Calculations on H$_2$S adsorbed on aminated monoclinic HfO$_2$(001), with 3.8 bridging NH$_2$ and 3.8 bridging OH per nm² (adsorbed as the whole molecule, 0.95 per square nanometre) with rev-vdW-DF2//r2SCAN+rVV10 (remark: not checked against measurements; the surface is metastable, as it has a lower form) yield an adsorption energy (negative if bound) of -0.42 eV.

With optB88-vdW//rev-vdW-DF2, we obtain for RhCl3 adsorbed on the Rh(111) surface (remark: the same calculation in rev-vdW-DF2 missed its lab check; some starts fell apart, so it may be short-lived) an adsorption energy (negative if bound) of -4.88 eV and a formation energy (against Rh(s), HCl(g) and H2(g)) of -2.44 eV.

Calculations on MoO$_2$F adsorbed on Mo(110) with an O precoverage of 10.7 nm⁻² (1.12 nm² of surface per periodic cell) with optB88-vdW//rev-vdW-DF2 (remark: the same calculation in rev-vdW-DF2 missed its lab check on clean surfaces; the layer rearranges into a higher form than its reference, and a lower one may exist; the layer has a lower arrangement that the search missed) yield an adsorption energy (negative if bound) of -3.93 eV and a change in adsorption energy from the clean surface (positive if weaker) of 1.35 eV.

Calculations on AlHMe2 adsorbed on α-cristobalite SiO2(101) with 2.4 OSiMe3 and 2.4 OH per nm² (adsorbed as the whole molecule, 0.61 per square nanometre) with RPBE-D3//r2SCAN+rVV10 (remark: not checked against measurements; distant slab atoms move, so it may depend on the cell's size; one of several forms of this termination; counts from the monomer, though the vapour can be largely dimers) yield an adsorption energy (negative if bound) of -0.88 eV.

With optB88-vdW//rev-vdW-DF2, we obtain for I atom adsorbed on the Al/Rh-terminated (110) surface of RhAl (remark: the same calculation in rev-vdW-DF2 missed its lab check) an adsorption energy (negative if bound) of -3.07 eV and a formation energy (against HI(g) and H2(g)) of -1.99 eV.

With HSE06-D3//r2SCAN+rVV10, we obtain for pyridine adsorbed on hydroxylated anatase TiO2(001), with 4.7 terminal OH per nm² (adsorbed as the whole molecule, 0.78 per square nanometre) (remark: not checked against measurements; the real surface's reconstruction is left out) an adsorption energy (negative if bound) of -1.08 eV.

With rev-vdW-DF2, we obtain for EtCpH adsorbed on Ni-terminated δ-Ni2Si(100) (axes b < a < c) (EtCpH: 1-ethylcyclopentadiene) (remark: this method missed its lab check) an adsorption energy (negative if bound) of -2.24 eV and a formation energy (against CH4(g) and H2(g)) of 4.87 eV.

With rev-vdW-DF2//r2SCAN+rVV10, we obtain for PH3 adsorbed on bare wurtzite ZnO(10-10) (coverage 0.75 per nm², intact) (remark: not checked against measurements) an adsorption energy (negative if bound) of -0.94 eV.